DFT results

PbSi4C5 in R3m; LAK (remark: doubtful: it includes the strain energy of another functional's geometry); energy of formation 0.27 eV/atom
Ag2BaSiS3Se in P1; optB88-vdW; volume 24.5 Å³/atom
Zr2TeSe in Imma; SevenNet-l3i5 (machine-learned potential); highest zone-centre vibration of the computed cell 208.4 cm⁻¹; energy of mixing from ZrSe and ZrTe in the P4/nmm structure -12.61 meV/atom
TlCu4Ca in F-43m; DFT (LDA); theoretical band gap 0.00 eV